First-principles data

* ZnBeSi₂As₄ (I4̄): r²SCAN calculated density 4.43 g/cc, E_compound − E_competing phases 10 meV atom⁻¹
* alpha-Ta₂C (P3̄m1): r²SCAN net transport spin polarization along the majority-spin direction 0.00 %, smallest unscreened plasma frequency for any polarisation direction 3.74 eV, intraband plasma frequency maximised over crystal directions 4.13 eV, bulk resistivity times mean free path, ρ0λ 22.0 10⁻¹⁶ Ω m², resistivity × electron MFP, best axis 19.5 10⁻¹⁶ Ω m², worst-axis ρλ product 23.6 10⁻¹⁶ Ω m²
* anosovite-type Ta₃N₅: Boltzmann equation in the hybrid HSE06 κC/(κP + κC) at room temperature (phonon BTE, HSE06) 2.78 %, ratio of largest to smallest principal lattice thermal conductivity at room temperature from the phonon Boltzmann equation at the HSE06 level 1.53, lattice thermal conductivity along the least conductive direction at room temperature (BTE, HSE06) 11.68 W m-1 K-1, HSE06-BTE average phonon linewidth normalized by frequency at room temperature 1.78 %, direction-averaged lattice thermal conductivity κ_lat at room temperature from the HSE06 phonon BTE 14.79 W m-1 K-1, HSE06 mean lattice thermal conductivity κ_lat at room temperature including boundary scattering in 20 nm grains 4.8 W m-1 K-1
* Ga₉Ag₂Er₃(123) slab (Immm): r²SCAN work function Φ 4.20 eV
* AlCuZr₄(0001) slab (P6̄m2): r²SCAN γ_surf 1.79 J/m2
* CaTl2Bi (P4/mmm): r2SCAN+rVV10 magnetization M 0.00 μ_B/atom
* GaS2 (P-1): Boltzmann equation in r2SCAN+rVV10 (remark: relaxed again to a b axis 17% shorter than its try's) relative coherence contribution to the lattice thermal conductivity at room temperature (BTE, r2SCAN) 1.37 %, ratio of maximum to minimum directional lattice thermal conductivity at room temperature from the Boltzmann transport equation with the r2SCAN functional 9.78, 300 K lattice thermal conductivity (LTC) in the lowest-κ direction from r2SCAN Boltzmann transport calculations 1.17 W m-1 K-1, mean phonon Γ/ω at room temperature (r2SCAN BTE) 1.78 %, orientation-averaged phonon thermal conductivity at room temperature from r²SCAN Boltzmann transport calculations 6.62 W m-1 K-1
* alpha-Mo₃Gd₂O₁₂: Boltzmann equation in r2SCAN+U proportion of κ_lat due to intermode phonon tunnelling at room temperature (Boltzmann transport, r²SCAN+U) 39.71 %, mode-averaged phonon linewidth normalized by frequency at room temperature in r2SCAN with a Hubbard U correction 4.5 %
* ZrSiO₄ (I4₁/amd), carriers: electrons: a model fitted to full electron-phonon transport (PBEsol, on bands fitted to HSE06's) peak directionally averaged thermoelectric power factor for electrons, predicted by a model fit to full matrix elements 11 μW/(cm K²)
* Th2Ga4Al3 (Cmce), element: Al: r2SCAN, harmonic single-axis r.m.s. atomic displacement √⟨u²⟩ of Al at T = 298 K (r2SCAN meta-GGA) 0.099 Å
* Ti₂MnMgO₆ (R3): r2SCAN+U ΔHf -3.04 eV per atom
* Ti₄GeC₃ (P6₃/mmc): r²SCAN magnetization M 0.00 μ_B/atom
* SnNaF₅ (C2/c): r²SCAN ΔHf -2.83 eV per atom
* Bi3AsTe3S3 (Cm), (100) surface: r2SCAN+rVV10 γ_surf 0.15 J/m2
* Pb₃Au(110) slab (I4̄2m): r2SCAN+rVV10 γ_surf 0.57 J/m2
* GaHf₂N (P6₃/mmc): Boltzmann equation in r2SCAN+rVV10 relative coherence contribution to the lattice thermal conductivity at room temperature (BTE, r2SCAN) 0.70 %, mean phonon Γ/ω at room temperature (r2SCAN BTE) 1.02 %
* Li₂SiOS₂(100) slab (Cmc2₁): r2SCAN+rVV10 γ_surf 0.26 J/m2
* Sc2Ru5B4 (Pbam): r2SCAN, with independent particles 365 nm k value of the film 2.92, n (film, λ = 365 nm) 3.49
* Th3P4-type La₃S₄: r²SCAN r2SCAN pairing gap variation over the Fermi surface, with spin-orbit correction if any 14 %, clean-limit λL (r2SCAN, SOC-corrected where applicable) 151 nm, ξ_clean (r²SCAN, incl. spin-orbit coupling correction, if any) 5 nm, λ × mean-squared phonon energy from r2SCAN (SOC correction included, if any) 360 meV², ω_log 11.7 meV
* Ni₆MgPr₁₂ (Im3̄): r²SCAN (remark: 4f moments left out) magnetization M 0.00 μ_B/atom
* C15 Rh₂Y: r²SCAN magnetization M 0.00 μ_B/atom
* Hg₆Th(213̄1) slab (R3̄): r²SCAN work function Φ 3.96 eV
* Mg4Te3S (Pmm2): r2SCAN+rVV10 ΔHf -1.15 eV per atom
* Cu₈Ge (I4/mmm): r²SCAN K0 156 GPa
* zinc-blende InP: B3LYP ΔHf -0.39 eV per atom; vs observed: formation enthalpy -88.7 kJ/mol (298 K)
* LaGdO2 (R-3m): r²SCAN volume 15.9 Å³ per atom
* Nb₃LaO₉ (C2/m): HSE06 magnetization M 0.00 μ_B/atom
* Al₂Cu₄Mg₃ (C2/m): r²SCAN volume 14.9 Å³ per atom
* wurtzite-stannite CdCu₂SiSe₄: AMSET without the carriers' screening of phonons (r2SCAN's bands fitted to HSE06's, with spin-orbit coupling) p-type carrier mobility at 600 K computed with AMSET 16 cm²/Vs, AMSET-calculated p-type power factor maximized over carrier concentration at 600 K 11.2 μW/(cm K²), AMSET-predicted Seebeck coefficient α at nh = 10¹⁹ cm⁻³ and T = 600 K 396 uV/K, maximum p-type thermoelectric figure of merit at 600 K (assumed κL) 0.42, hole mobility μh at 600 K along the second-highest-mobility axis (AMSET) 11 cm²/Vs, 1/τ_POP (holes, pure crystal, 600 K) 120.2 per ps
* calcite-type MgCO₃(101̄4) slab: r²SCAN γ_surf 0.63 J/m2
* InSc₂O (Cmcm), temperature: 300, grain: 20, mass of: In, mass: 37.7: Boltzmann equation in r2SCAN, with In's mass set to 37.7 (remark: without scattering by electrons; metallic, and in good metals electrons carry most of the heat; the lattice part leaves out scattering by electrons, so may be too high) r2SCAN Boltzmann-transport lattice thermal conductivity κ_lat at room temperature, averaged over x, y and z, with the mass of one element artificially changed 16.02 W m-1 K-1, maximum directional κL at room temperature from the r2SCAN phonon Boltzmann transport equation with one element's mass modified 21.12 W m-1 K-1, r2SCAN BTE phonon thermal conductivity κph in the direction of poorest heat conduction at room temperature, with one element assigned a different mass 6.53 W m-1 K-1, ratio of κph along the most conductive direction to that along the least conductive at room temperature with one element assigned a different mass (Boltzmann transport, r²SCAN meta-GGA) 3.24, r2SCAN BTE isotope-pure κph at room temperature, averaged over directions, with one element assigned a different mass 16.04 W m-1 K-1, lattice thermal conductivity along the a axis at room temperature from the Boltzmann transport equation in r2SCAN with the atomic mass of one element changed 20.42 W m-1 K-1
* ε-In₂S₃, temperature: 300, bands: hse06, carriers: holes, doping: 19: r2SCAN's bands fitted to HSE06's (with spin-orbit coupling) HSE06+SOC band gap of the bands used 1.47 eV